amorphous In-Ga-Zn-O (In:Ga:Zn = 2:1:2), Ga atom (bonded to 4 O; 3.41 Å from the defect) at interstitial H (charge -1; as H on metal; nearest metals Zn at 1.6 Å, In at 1.9 Å, Ga at 3.4 Å, Zn at 3.5 Å and Zn at 3.5 Å) | DFT-r2SCAN (remark: such values missed their lab check; a learned potential made the glass; usually not the lowest form at this charge; the sign means little, as η is near 1) | ⁷¹Ga QCC (C_Q): 7.0 MHz | electric field gradient asymmetry parameter: 0.97
clean m-HfO₂(1̄11), F atom (in F5W; bonded to W, and to Hf of the surface; F-W 1.98 Å, F-surface Hf 2.17 Å) of the adsorbed product of the step WF6 → WF5* + F*, adsorbate coverage of 0.76 per nm² | PBEsol ΔSCF on r2SCAN+rVV10 geometries (remark: its lab check passed, but had no case like this; the product may have lower forms) | F 1s BE (vs. E_vac of the adsorbate-free surface, one-point calibration to experiment): 691.03 eV
gallium nitride, (Cd_Ga–V_N) defect complex, charge +1, spin 1/2, about Cs symmetry, nucleus: Ga with 3 N at 1.89 to 1.90 Å, 3.18 Å from the atom with the most spin, mean of 2 alike | r2SCAN on HSE06 geometries (remark: this charge is never the stable one) | nuclear quadrupole coupling constant (NQCC) of gallium-69: 77.7 MHz | Voronoi atomic spin population ρ: 0.141 electrons
gaseous Mn(SiH3)(CO)4, name: tetracarbonyl(silyl)manganese | PBE0-D3(BJ)//ωB97X-D3(BJ) (remark: not checked against measurements) | IE_v: 8.67 eV | adiabatic ionization energy (AIE) including structural rearrangement of the cation: 7.72 eV | AEA: 2.64 eV | first VDE of the corresponding monoanion: 3.01 eV